DFT results

Crystal & Space group & Method & Pd–Zn nearest-neighbor distance [Å] & d$_{NN}$(Pt–Pt) [Å] & Pt–Zn nearest-neighbor distance [Å] \\
\hline
PdPt$_5$Zn$_2$ & Pbam & r²SCAN & 2.73 & 2.73 & 2.73 \\